Compound	Space group	Case	Functional	Remark	Surface energy γ [J/m2]
CsI2F	P4/mmm	(102) surface	r²SCAN+rVV10	-	0.24
ordered ZnSnAs0.5P1.5(1 1 0) surface	C2, no. 5	-	r2SCAN	may be polar	0.89
Al4As2O9(0 1 0) surface	Pbam, no. 55	-	r2SCAN	-	0.67
Y3ZrPd12(1 1 2) surface	P4/mmm, no. 123	-	r2SCAN	-	1.74
CsCOF3(1 0 -2) surface	P21/c, no. 14	-	r²SCAN+rVV10	-	0.17
KInSe2(1 0 2) surface	I-42d, no. 122	-	r2SCAN	-	0.37
TlPr3O6(0 2 1) surface	Cmc21, no. 36	-	r2SCAN	may be polar	1.16
HfSb(2 0 1) surface	P213, no. 198	-	r2SCAN	-	1.21
Ti3C2	R-3m	(01-18) surface	r2SCAN	-	1.99
TlGaTe2(1 0 0) surface	I4/mcm, no. 140	-	r2SCAN	-	0.19
Hf2Zr2C3	C2/m	(001) surface	r2SCAN	-	2.15
Mn2(PO4)F(1 0 0) surface	C2/c, no. 15	-	r²SCAN+U	-	0.75